{"formula": "the reaction RhCl(CO)2* + B* → Rh(CO)2* + BCl* on Rh(100)", "xc": "optB88-vdW//rev-vdW-DF2", "remark": "the same calculation in rev-vdW-DF2 missed its lab check", "activation barrier from the separately adsorbed reactants [eV]": 0.72}
{"formula": "cyclo[CCCH₂CH₂CCHCH₂CH]* + O* → cyclo[CCCH₂CH₂CCCH₂CH]* + OH* on Ir(100)", "xc": "optB88-vdW//rev-vdW-DF2", "remark": "the same calculation in rev-vdW-DF2 missed its lab check", "activation barrier from the separately adsorbed reactants [eV]": 1.28}